crystal	symmetry	case	method	density of states within about 0.4 eV of the Fermi level [states/eV per atom]
Ba2CaBiO6	R-3, no. 148	sodium incorporated on the calcium sublattice, 1 out of 4	DFT (PBEsol)	0.890